DFT results

Calculations on the reactant complex of the gas-phase protolysis WH2Cp2 + CH3CH2OH → WH2(CH3CH2O)Cp + CpH (spin multiplicity 1) with ωB97X-D3(BJ) yield a W–C separation for the bond that undergoes scission in the reaction of 2.23 angstrom, a Mayer bond order of the W–C bond broken in the reaction of 2.52, a H–O separation for the bond that undergoes scission in the reaction of 0.98 angstrom, a Mayer bond order of the H–O bond broken in the reaction of 0.92, a W–O distance (bond formed in the reaction) of 3.70 angstrom and a Mayer bond order of the W–O bond formed in the reaction of 0.00.
With ωB97X-D3(BJ), we obtain for the saddle point for the gas-phase W(CH3)6 + CH3OH → W(CH3O)(CH3)5 + CH4 protonolysis reaction (singlet PES) an interatomic distance R(W-C) of the cleaving bond of 2.46 angstrom, a W-C Mayer bond order (breaking bond) of 0.61, an interatomic distance R(H-O) of the cleaving bond of 1.22 angstrom, a H-O Mayer bond order (breaking bond) of 0.43, an incipient W–O bond distance of 2.21 angstrom and a Mayer bond order (MBO) of the W–O bond being formed of 0.49.